An In atom (bonded to 4 O at 2.00 to 2.08 Å) in reduced-density amorphous InGaZnO4 (ρ = 4.75 g cm⁻³) (quenched structure 3, no defects) was studied in LAK on r2SCAN geometries (remark: such values missed their lab check, which had only other elements; a learned potential made the glass; the sign means little, as η is near 1), where its ¹¹⁵In nuclear quadrupole coupling constant (C_Q) equals -231 MHz.